Computed values

rev-vdW-DF2 gives an ordered monolayer of the thiol C18H38S (R-SH → RS* + H*, R = octadecyl, H* on a surface anion) on bare rutile SnO2(110) (1-molecule cell, 2.33 molecules/nm²) (remark: this kind of calculation missed its lab check; sensitive to the slab's thickness) a ML thickness (top atom of uncoated substrate to top atom of film, leaving out H) of 10.5 Å.